1. wolframite-type WMgO4 (P2/c, #13), -1% uniaxial strain along [010]: SCAN strain energy per atom 0.714 meV atom⁻¹, uniaxial stress (tension positive) -1.918 GPa
2. orthorhombic TiLaO3, -0.8% uniaxial strain along [001]: PET-OMAD-S (machine-learned potential) strain energy per atom 0.338 meV atom⁻¹, uniaxial stress (tension positive) -1.135 GPa
3. Ga5PAs4 (Imm2), +3% biaxial strain in the (001) plane, other dimensions held: PET-OMat-S (machine-learned potential) strain energy per atom 17.24 meV atom⁻¹, average in-plane stress (tensile positive) 3.717 GPa
4. hexagonal AgCu7 (P-6m2, #187), +1.5% biaxial strain in the (10-10) plane: GFN1-xTB (tight binding) strain energy per atom 1.687 meV atom⁻¹, average in-plane stress (tensile positive) 1.308 GPa
5. rhombohedral Ti (R-3m, #166), -0.8% uniaxial strain along [1-100]: MEAM (force field) strain energy per atom 0.443 meV atom⁻¹, uniaxial stress (tension positive) -1.008 GPa
6. GeSn3S6Te2 (P3m1), +3.38% shear strain between [11-20] and [1-100]: r²SCAN+D3(BJ) strain energy per atom 2.012 meV atom⁻¹, shearing stress 0.837 GPa
7. trigonal Cd6S2SeTe3 (P3m1, #156), -2.4% biaxial strain in the (10-10) plane, other dimensions held: DFT (r2SCAN) strain energy per atom 13.56 meV atom⁻¹, average in-plane stress (tensile positive) -2.836 GPa
8. PtTl2F6 (P-3m1), +3% uniaxial strain along [1-100], other dimensions held: PET-OMat-S (machine-learned potential) strain energy per atom 1.595 meV atom⁻¹, uniaxial stress (tension positive) 0.910 GPa